Computed values

With LC-ωPBE-D3(BJ)/SMD//B3LYP-D4, we obtain for the aqueous cleavage of the Si-O bond of SiF3-OSO2OH (a cluster model of SiO2 in sulfuric acid) by HF (3 further explicit waters, etchant at 1 mol/L, associative path) (remark: this method missed its lab check) a Gibbs energy barrier at 25 °C (largest rise from the reactants or any minimum reached first) of 20.5 kJ/mol and a log10 of the Eyring rate per bond in s⁻¹ (25 °C, 1 mol/L of etchant) of 9.2. With r2SCAN meta-GGA, we obtain for a Si3≡Si• dangling bond near the SiO2/Si(001) interface, model 3 (0.8 Å into the Si from interface 2, total charge -1, reaction: Si-H + H in a bond of the channel → bare Si + H2) (remark: one path at one site in one model; the bonds that change differ from those named; the reactants have a lower arrangement; the products have a lower arrangement; the same calculation in HSE06 missed its lab check) a reaction energy (final less initial state) of 0.38 eV. Calculations on an Al atom (bonded to 4 N at 1.89 to 1.91 Å; 3.4 Å from the defect's centre; 4.2 Å into the Al0.25Ga0.75N from the interface at the Ga face (0001) of GaN) at interstitial H (charge +1; 5.4 Å into the Al0.25Ga0.75N from the interface at the Ga face (0001) of GaN) in a stack of pseudomorphic Al0.25Ga0.75N layer on a GaN(0001) substrate with PBEsol ΔSCF on HSE06 geometries (remark: atoms' shifts narrowly missed their lab check; one small model of the interface; the alloy is an ordered stand-in; the frozen core made Al's shifts 12% off in test molecules) yield a core-level Al 2p binding-energy shift (relative to the same atom without the defect) of 0.35 eV, an initial-state part of the Al 2p shift (relative to the same atom without the defect) of 0.34 eV and a final-state (screening) part of the Al 2p shift (relative to the same atom without the defect) of 0.01 eV. With ωB97M-V//ωB97X-D3(BJ), we obtain for the dissociative attachment process e + CHCl2Br → H + CCl2Br⁻ in the gas phase (remark: not checked against measurements) a thermochemical threshold energy at 0 K of 1.85 eV. Calculations on Si(CH3)(OH) adsorbed on Mo(110) with rev-vdW-DF2 yield a net Bader charge on the adsorbate of -0.39 e, a work function change on adsorption (one adsorbate per 1.12 nm²) of -0.62 eV and a highest harmonic wavenumber of the adsorbate of 3544 cm-1. Calculations on randomly placed S atoms on Al sites in RuAl (space group Pm-3m) (11.8 per 100 lattice sites, or 24% of the Al sites) with DFT (PBEsol) yield a shortest distance from S to the nearest S of 2.98 Å, a shortest distance from S to the nearest Al of 2.71 Å, a shortest distance from S to the nearest Ru of 2.24 Å, a shortest distance from Al to the nearest Al of 2.76 Å, a shortest distance from Al to the nearest Ru of 2.44 Å and a shortest distance from Ru to the nearest Ru of 2.74 Å. With rev-vdW-DF2//r2SCAN+rVV10, we obtain for the reaction Hf* + 4 F* + 2 SiCl4(g) → Hf vacancy + HfF2Cl2(g) + 2 SiFCl3(g) at a top Hf atom (originally bonded to 6 F) on amorphous HfOF2 (a-HfOF2) (1.39 nm² cell) (remark: r2SCAN+rVV10 missed its lab check on which materials etch; one site of one small amorphous model) an overall reaction energy per atom removed of 1.71 eV. With r2SCAN ΔSCF, we obtain for an O atom (neighbours Zn at 2.02 Å (which has 4 O), In at 2.11 Å (5 O), In at 2.12 Å (5 O), In at 2.27 Å (5 O); 2.54 Å from the defect) at an O vacancy (charge +2; the missing O was bonded to 3 In; nearest metals In at 2.1 Å, In at 2.2 Å, In at 2.2 Å, Zn at 3.0 Å and In at 3.2 Å) in am-InGaZnO4 (remark: not checked against measurements; a learned potential made the glass; without the cell's charged background, about 0.2 eV higher per unit of positive charge) a core-level O 1s binding-energy shift (relative to its element's mean in the defect-free film) of 0.33 eV. With rev-vdW-DF2, we obtain for the (110) surface of PtSi (space group Pnma) (outer planes as cut: Si/Pt/Pt/Si at depths of 0.0/0.5/0.6/1.1 Å, axes: 5.7 × 3.6 × 6.0 Å) (remark: not checked against measurements) a work function of 5.06 eV. In the lab, PtSi (Pnma) shows a work function of 5.4 eV (approximate mid-value of reported values). Calculations on a single H trapped at an O vacancy in amorphous Ga–Zn–O with an Ga:Zn cation ratio of 1:2 (charge +1, with H bonded to Zn at 1.71 Å, Zn at 1.75 Å, and 2.94 Å from the nearest O) with r2SCAN meta-GGA (remark: a learned potential made the glass; this method's wavenumbers just missed their lab check) yield a highest harmonic wavenumber of H of 1383 cm-1 and a Bader charge of H of -0.45 e. Calculations on CH2NCCH on Al/Co-terminated CoAl(110) with detailed balance with unit sticking on optB88-vdW//rev-vdW-DF2 (remark: the same calculation in rev-vdW-DF2 missed its lab check on binding energies) yield a log10 of the desorption rate constant in s⁻¹ (200 °C) of -14.8, a log10 of the desorption rate constant in s⁻¹ (300 °C) of -8.9 and a log10 of the desorption rate constant in s⁻¹ (400 °C) of -4.8. Calculations on an O atom (bonded to C) of intact adsorbed tricarbonyl(2,3-dimethylbutadiene)ruthenium on (-111)-oriented monoclinic HfO2 after surface hydroxylation (2.3 × 10¹⁴ terminal and 2.3 × 10¹⁴ bridging OH groups/cm²) (coverage 0.76 per nm²) with r2SCAN on r2SCAN+rVV10 geometries yield a Bader charge of O (ground state) of -1.14 e, a Bader charge of O (with the core hole, counting its charge) of -0.68 e and an adsorbate's gain of Bader electrons with the core hole (which overstates the charge transfer) of 0.07. With r2SCAN+rVV10, we obtain for a C atom (in C3H7AlO; bonded to 3 H and C; one of 2 alike) of the adsorbed product of the step O-H* + O-AlMe(OiPr)* → (O)2Al(OiPr)* + CH4 (earlier: AlMe2(OiPr) monomer binds at O-H and loses Me as CH4) on hydroxylated α-Al2O3(0001) (15.3 bridging OH/nm²) (coverage 0.73 per nm²) (remark: the product may have lower forms) a bond length C-H of 1.09 Å, a bond length C-C of 1.52 Å and a height above the adsorbate-free surface's top heavy atom of 4.5 Å. With rev-vdW-DF2, we obtain for CH2CCC adsorbed on Ru(10-15) a net Bader charge on the adsorbate of -0.92 e, a work function change on adsorption (one adsorbate per 1.35 nm²) of -0.11 eV and a highest harmonic wavenumber of the adsorbate of 3116 cm-1. With r2SCAN+rVV10, we obtain for HfO2 (polar orthorhombic Pca2₁) doped with Al on 6.25% of the cation sublattice and charge-balanced by vacancies on 1.56% of O sites ((001) film at 0% biaxial strain, one quasi-random Hf30Al2O63 cell, uniform polarization reversal with the polar and spacer layers swapping roles) a volume per cation site (at the transition state) of 32.91 Å³ and a calculated band gap (at the transition state) of 4.37 eV. Calculations on an O atom (bonded to 1 Ga and 2 Zn; 3.71 Å from the defect) at interstitial H (charge +1; as a hydroxyl; nearest metals Ga at 2.5 Å, In at 2.6 Å, Zn at 2.7 Å, Ga at 2.9 Å and Ga at 3.3 Å) in In-Ga-Zn oxide (amorphous, 1:3:2 metal atomic ratio) with r2SCAN meta-GGA (remark: not checked against measurements; a learned potential made the glass; without the cell's charged background, about 0.2 eV higher per unit of positive charge; with the core hole its sign may differ) yield an initial-state O 1s binding-energy shift (relative to its element's mean in the defect-free film) of -0.34 eV and an initial-state O 1s binding-energy shift (relative to the same atom without the defect) of 0.24 eV. With rev-vdW-DF2, we obtain for the Ir adatom on I/Ir(111) at a precoverage of 2.9 I per nm² (1.03 nm² cell) a shortest bond from adsorbate Ir to surface Ir of 2.51 Å. Calculations on the Cl + Hf system (two neutral atoms in free space) (lowest electronic state found, spin-unrestricted) with scalar-relativistic r2SCAN yield an expectation value of S² (1.3 Å apart) of 0.76, an expectation value of S² (1.4 Å apart) of 0.76, an expectation value of S² (1.5 Å apart) of 0.76, an expectation value of S² (1.6 Å apart) of 0.77, an expectation value of S² (1.8 Å apart) of 0.79 and an expectation value of S² (2 Å apart) of 0.83. With r2SCAN-D4//ωB97X-D3(BJ), we obtain for an intermediate of the gas-phase ligand exchange Nb(N(CH3)2)5 + AlH3 → NbH(N(CH3)2)4 + AlH2(N(CH3)2) (singlet, with both the old and the new bonds) (remark: not checked against measurements) an enthalpy at 298 K relative to the separated reactants of -153.9 kJ/mol. Calculations on the gas-phase reaction Se(vinyl)2 → SeH(vinyl) + C2H2 with PBE0-D3(BJ) (remark: not checked against measurements) yield a reaction enthalpy at 298 K of 168.9 kJ/mol and a reaction entropy at 298 K and 1 bar of 142 J/(mol K). With r2SCAN meta-GGA, we obtain for Sc on Zr's site next to interstitial H in monoclinic ZrO2 (space group P21/c) (charge 0, C1 symmetry, local vibrational mode: the 2nd highest of 3, a bend or wag of H across its bond to O) a harmonic wavenumber of 938 cm-1 and a harmonic wavenumber (¹⁸O in place of ¹⁶O at an O 0.98 Å from the defect's H) of 936 cm-1. With a collision-limit estimate on ωB97M(2)//PBE0-D3(BJ), we obtain for the gas-phase reaction TaCl4I → TaCl3I + Cl (remark: not checked against measurements) a log10 of an upper bound on the high-pressure rate constant in s⁻¹ (200 °C) of -20.7, a log10 of an upper bound on the high-pressure rate constant in s⁻¹ (300 °C) of -14.1 and a log10 of an upper bound on the high-pressure rate constant in s⁻¹ (400 °C) of -9.4. Calculations on an In atom (bonded to 6 O; 3.65 Å from the defect) at interstitial H (charge -1; as a hydroxyl; nearest metals Zn at 2.3 Å, Zn at 2.5 Å, Zn at 2.6 Å, In at 2.7 Å and Zn at 3.0 Å) in amorphous indium zinc oxide with an atomic In:Zn ratio of 1:3 with HSE06 on r2SCAN geometries (remark: such values missed their lab check, which had only other elements; a learned potential made the glass; it may ionize in a larger cell; metals trap two of the electrons, and in HSE06 such forms are almost never as stable as charge +1) yield a quadrupole coupling C_Q of ¹¹⁵In of 197 MHz. Calculations on a surface Pt atom (bonded to 9 Pt, and to Ru of the adsorbate; level with the adsorbate-free surface's top heavy atom; one of 2 alike) beside the adsorbed product of the step RuCp2 → Ru(C5H5)* + C5H5* on bare Pt(111) surface (coverage 0.94 per nm²) with RPBE ΔSCF on r2SCAN+rVV10 geometries (remark: its lab check passed, but had no case like this; the program warned about the relaxation's electronic state; the product may have lower forms) yield a core-level Pt 4f7/2 binding energy (from the Fermi level, calibrated to one measured line) of 71.30 eV and a core-level Pt 4f7/2 binding-energy shift (relative to the substrate's own line) of 0.24 eV. Calculations on a vacancy of Zn next to interstitial H in wurtzite ZnO (space group P63mc) (charge 0, spin 1/2, about C1 symmetry, nucleus: H with 1 O at 0.98 Å, part of the defect, 2.83 Å from the atom with the most spin) with DD-PBE0 on HSE06 geometries yield an isotropic ¹H hyperfine coupling a of 0.10 MHz, an axial ¹H hyperfine coupling b (A∥ = a + 2b) of 3.14 MHz and a net spin on the atom (in its Voronoi cell) of 0.000 electrons. With LAK on r2SCAN geometries, we obtain for an In atom (bonded to 5 O; to 6 O without the defect; 3.16 Å from the defect) at an O vacancy holding two H (charge +2; as one H on metal and a hydroxyl; the missing O was bonded to 1 In and 3 Ga; nearest metals Ga at 1.9 Å, Ga at 2.2 Å, Ga at 2.3 Å, In at 2.5 Å and Ga at 3.6 Å) in amorphous In-Ga oxide (In:Ga = 1:5) (remark: such values missed their lab check, which had only other elements; a learned potential made the glass) a quadrupole coupling C_Q of ¹¹⁵In of 312 MHz. With ωB97X-D3(BJ), we obtain for the association complex formed by AlH(CH3)2 and Al(C2H5)3 in the gas phase before they exchange ligands to yield AlH(C2H5)(CH3) and Al(C2H5)2(CH3) (singlet) an entropy at 298 K and 1 bar relative to the separated reactants of -193.7 J/(mol K), a Al-Al distance (additional bond between the two reactants) of 2.57 Å, a Al-Al Mayer bond order (additional bond between the two reactants) of 0.23, a H-Al distance (additional bond between the two reactants) of 1.73 Å, a H-Al Mayer bond order (additional bond between the two reactants) of 0.46 and a total Hirshfeld charge on the first reactant's atoms of -0.05 e. With r2SCAN+rVV10//rev-vdW-DF2, we obtain for Mo–H bond scission in MoH* to give Mo* and H* on Si-terminated hexagonal MoSi2(10-11) (remark: this method puts whole depositions too far uphill) a reaction energy (each species adsorbed separately) of -0.08 eV. With RPBE//rev-vdW-DF2, we obtain for Al(CH3)2Cl on Rh(111) (remark: the same calculation in rev-vdW-DF2 missed its lab check on binding energies; some starts fell apart, so it may be short-lived) a harmonic free energy of adsorption at 10 Pa (200 °C) of 0.72 eV, a harmonic free energy of adsorption at 10 Pa (300 °C) of 1.00 eV and a harmonic free energy of adsorption at 10 Pa (400 °C) of 1.27 eV. Calculations on hydrolytic cleavage of the indium–arsenic bond of the InAs model compound In(OH)2(H2O)-AsH2 by H3O⁺ in aqueous acid (3 further explicit waters, etchant at 1 mol/L, hydrolysis) with DLPNO-CCSD(T)/CBS//B3LYP-D4 plus ωB97M-V/SMD solvation (remark: this method missed its lab check; the metal has fewer neighbors than in many solids, so may react far more easily than its film; the metal may hold too few waters; ωB97M-V's barriers on metals are below measured ones) yield a Gibbs energy barrier at 25 °C (largest rise from the reactants or any minimum reached first) of 110.0 kJ/mol and a log10 of the Eyring rate per bond in s⁻¹ (25 °C, 1 mol/L of etchant) of -6.5. With DFT (PBEsol), we obtain for Mg/Hf co-substituted wurtzite GaN with cation-site fractions of 4.17% Mg and 4.17% Hf (stress-free, one quasi-random Ga44Mg2Hf2N48 cell, single domain) (remark: not checked against measurements) an elastic constant C11 of 323 GPa, an elastic constant C12 of 128 GPa, an elastic constant C13 of 99 GPa, an elastic constant C33 of 344 GPa and an elastic constant C44 of 86 GPa. With HSE06 hybrid DFT, we obtain for a substitutional Sn impurity at the As site in zinc blende indium(III) arsenide a distance from the Sn atom to its nearest neighbour, In (charge +1) of 2.72 Å, a displacement of the Sn atom from the lattice site (charge +1) of 0.02 Å, a distance from the Sn atom to its nearest neighbour, In (charge 0) of 2.69 Å, a displacement of the Sn atom from the lattice site (charge 0) of 0.01 Å, a distance from the Sn atom to its nearest neighbour, In (charge -1) of 2.69 Å and a displacement of the Sn atom from the lattice site (charge -1) of 0.03 Å.